First-principles data

crystal; space group; case; theory; theoretical direct band gap [eV]; expt.
SrTiO3; Amm2; at 3 GPa; GGA-PBEsol; 2.187; SrTiO3 (cubic perovskite, Pm-3m) at ambient pressure: smallest direct gap = 3.75 eV (Γ-Γ)
Ga3AlB2N6; Amm2, No. 38; at 2 GPa; HSE06@PBE; 3.390; -